Computed values

* trigonal Al2Mg2S3Te2 (P-3m1): PBEsol+D3 direction-averaged hole mass mh (harmonic mean) 0.354 m₀
* tetragonal PtK2F4 (P4/mmm): MS2 (remark: doubtful) direction-averaged hole mass mh (harmonic mean) 0.861 m₀
* hexagonal B2Cl3I3 (P-6): r²SCAN+D3(BJ) (remark: doubtful) direction-averaged hole mass mh (harmonic mean) 1.857 m₀
* Ga2Te4S (C2/m): HSE06+D3(BJ) direction-averaged hole mass mh (harmonic mean) 0.207 m₀, isotropic shear modulus μ (Hill approximation) 19.95 GPa, Hill-averaged Young's modulus 48.72 GPa, maximum phonon frequency at Γ (simulation cell) 268.4 1/cm, ν (Hill average) 0.221
* rhombohedral Ag2TeI6 (R-3): r²SCAN+D3(BJ) direction-averaged hole mass mh (harmonic mean) 0.800 m₀
* monoclinic ZnAg2SiS2TeSe (Cm): r²SCAN-L direction-averaged hole mass mh (harmonic mean) 0.627 m₀, mixing enthalpy with respect to Fmm2 Ag2ZnSiS2Te2 and Fmm2 Ag2ZnSiS2Se2 -2.748 meV per atom
* orthorhombic zinc metavanadate (Amm2): DFT-LDA (remark: doubtful) direction-averaged hole mass mh (harmonic mean) 1.681 m₀
* trigonal Ge2Sn3S4Se6 (P3m1): r²SCAN+D3(BJ) (remark: doubtful: the gap is so narrow that the bands may be inverted) direction-averaged hole mass mh (harmonic mean) 0.527 m₀
* monoclinic Sn2Hf2Se3S5 (Cm): rVV10 (remark: doubtful) direction-averaged hole mass mh (harmonic mean) 0.639 m₀
* monoclinic Zn3MgSe4 (Pm): DFT (PBEsol) direction-averaged hole mass mh (harmonic mean) 0.318 m₀, isotropic shear modulus μ (Hill approximation) 23.05 GPa, Hill-averaged Young's modulus 61.25 GPa, ν (Hill average) 0.329, vL (polycrystal) 4.345 km/s
* trigonal Pd2TiO6 (P-31m): r²SCAN+rVV10 (remark: doubtful) direction-averaged hole mass mh (harmonic mean) 1.867 m₀
* tetragonal In2RbCsO4 (I-4): DFT-LDA direction-averaged hole mass mh (harmonic mean) 2.233 m₀, maximum phonon frequency at Γ (simulation cell) 664.1 1/cm
* tetragonal InKMg2S4 (I-42m): r²SCAN+D4 (remark: doubtful) direction-averaged hole mass mh (harmonic mean) 1.133 m₀
* Ga2Al2P3Sb (R3m): SCAN direction-averaged hole mass mh (harmonic mean) 0.261 m₀
* rhombohedral LuCsTe2 (R-3m): LMBJ direction-averaged hole mass mh (harmonic mean) 0.416 m₀
* LiHfPtAl (F-43m): DFT-LDA direction-averaged hole mass mh (harmonic mean) 0.814 m₀
* tetragonal Ga3BP4 (P-4m2): TM direction-averaged hole mass mh (harmonic mean) 0.248 m₀
* monoclinic PbAuNaSe2 (P2/c): AM05 direction-averaged hole mass mh (harmonic mean) 0.494 m₀
* triclinic Cd2GeSiAsP3 (P1): r2SCAN meta-GGA direction-averaged hole mass mh (harmonic mean) 0.228 m₀, maximum phonon frequency at Γ (simulation cell) 458.9 1/cm, mixing enthalpy with respect to I-4 Cd2GeSiP4 and I-4 Cd2GeSiAs4 3.101 meV per atom
* Cd2Mg3ZnS2Se4 (P1): r2SCAN meta-GGA direction-averaged hole mass mh (harmonic mean) 0.462 m₀, maximum phonon frequency at Γ (simulation cell) 350.2 1/cm, mixing enthalpy with respect to Imm2 CdZn2SSe2 and Imm2 CdMg2SSe2 4.402 meV per atom
* orthorhombic Cd2Hg2SeTe3 (Fmm2): r2SCAN meta-GGA (remark: doubtful: the gap is so narrow that the bands may be inverted) direction-averaged hole mass mh (harmonic mean) 0.059 m₀
* tetragonal Ga5AuTe8 (P-42m): r2SCAN meta-GGA direction-averaged hole mass mh (harmonic mean) 0.601 m₀
* trigonal TiZrHfBa3O9 (P3m1): DFT-LDA direction-averaged hole mass mh (harmonic mean) 1.216 m₀
* monoclinic VAgF6 (C2/m): r2SCAN meta-GGA (remark: doubtful) direction-averaged hole mass mh (harmonic mean) 1.776 m₀